{"formula": "tetragonal F7 Fr3 Hg2", "sg": "#139", "xc": "r²SCAN", "number of electrons in occupied 5d states per Hg atom": 9.9, "centre of gravity of the occupied Hg 5d states with respect to the top of the valence band [eV]": -4.30, "number of electrons in occupied 2p states per F atom": 5.8, "centre of gravity of the occupied F 2p states with respect to the top of the valence band [eV]": -2.37}
{"formula": "ScIrPtAl", "sg": "F-43m", "xc": "r²SCAN", "number of electrons in occupied 3p states per Al atom": 2.3, "occupied Al 3p band center relative to the Fermi level [eV]": -4.35}
{"formula": "trigonal Ir1 Rh2 Sc3", "sg": "#164", "xc": "r²SCAN", "interband contribution to ε2 at 0.5 eV": 103, "interband contribution to ε2 at 0.75 eV": 79, "interband contribution to ε2 at 1 eV": 43, "interband contribution to ε2 at 1.25 eV": 27, "interband contribution to ε2 at 1.5 eV": 20, "interband contribution to ε2 at 2 eV": 9.5}
{"formula": "orthorhombic Ir1 Th1", "sg": "#63", "xc": "r²SCAN", "incompressibility [GPa]": 139}